{"formula": "Na4Nb3SbO12", "sg": "R3c", "xc": "DFT (r2SCAN)", "E_f [eV/atom]": -2.5}
{"formula": "HfNb3Ga2C2", "sg": "P3m1", "xc": "DFT (r2SCAN)", "E_f [eV/atom]": -0.7}